## In(H2PO2)3 (space group R-3)
r2SCAN results
calculated Eg: 5.41 eV

## CaGa2SiO6 (space group P-1)
DD-r²SCANH with spin-orbit coupling results
calculated Eg: 7.06 eV

## LiGeBr3 (space group R3c)
r2SCAN results
calculated Eg: 3.38 eV

## In2ZrOF4 (space group Pnma)
HSE06 results
calculated Eg: 2.89 eV